crystal  space group  system  functional  remark  result
trigonal Ag1 Nb2 S4  P3m1, #156  scheme: MBD-FI, parts: layers  HSE06 without dispersion (on r²SCAN+rVV10's structures)  -  exfoliation energy per unit area from dispersion-uncorrected HSE06 -0.9 meV Å⁻²
hexagonal Al1 Cu4 Dy1  P-6m2, #187  Hᵢ center  DFT-r2SCAN  4f moments left out  binding energy (BE) of one additional H atom 0.29 eV; change in cell volume induced by one extra hydrogen atom 1.9 Å^3; change in the cell's net magnetic moment due to a single hydrogen interstitial 0.00 Bohr magnetons
hexagonal C2 Ga1 Ge1 Nb4  P-6m2, #187  -  DFT-r2SCAN  -  formation energy from the elements -0.60 eV atom⁻¹
rhombohedral ordered Hg₀.₀₆₂₅Zn₀.₉₃₇₅TiO₃  R3, #146  -  r²SCANh  -  theoretical band gap with SOC 4.09 eV; ρ 5.49 g/cm3; formation energy with respect to competing phases 44 meV per atom
orthorhombic Bi2 Rh1 Sr1  Immm, #71  -  r²SCAN+rVV10  -  formation energy from the elements -0.58 eV atom⁻¹
monoclinic Al2 In1 P3  Cc, #9  Oᵢ center  r²SCAN, against HSE06's band edges  -  acceptor level position above E_v 1.67 eV; deepest defect energy level (above the VBM or below the CBM, whichever is closer) 0.65 eV
orthorhombic B1 Ta4 Te8  Pbam, #55  -  DFT-r2SCAN  -  net magnetization 0.00 μB per atom
rhombohedral In15 O24 Sn1  R-3, #148  -  DFT-r2SCAN  -  ρ 7.01 g/cm3; formation energy with respect to competing phases 3 meV per atom; energy of cohesion 4.52 eV atom⁻¹; DOS at the Fermi level 0.03 per eV per atom
YMnW2O8  P2  -  harmonic phonons (r²SCAN+U, with PBEsol+U's Born charges)  -  lowest optical phonon frequency at Γ from r2SCAN+U (negative if imaginary) 81 1/cm; max. phonon frequency at q = 0 (r2SCAN+U, without NAC) 876 1/cm; lowest phonon frequency at cell-doubling wave vectors (r2SCAN+U, negative if imaginary) 45 1/cm; frequency of the most unstable phonon mode from r²SCAN+U (negative, or 0 if all modes are stable) 0 1/cm; phonon ω_max (r2SCAN+U) 880 1/cm; average phonon frequency (r2SCAN+U) 366 1/cm
orthorhombic Cs1 Dy1 Hg1 Te3  Cmcm, #63  -  DFT-HSE06  4f levels left out  theoretical bandgap energy 1.71 eV
Al3O3N  R-3m  -  DFT-HSE06  -  theoretical bandgap energy 5.90 eV
TlCu2Te2  I4/mmm  (001) surface  DFT-r2SCAN  -  ΔE_H* (r2SCAN) 0.84 eV; OOH adsorption energy (r2SCAN) 3.856 eV; difference in adsorption energy (H minus OOH) at the r2SCAN level -3.02 eV